PBEsol run on Cu3ZnS4 [P-43m] (remark: doubtful) finished: mixing energy relative to ZnS and CuS in the F-43m structure = 34.22 meV atom⁻¹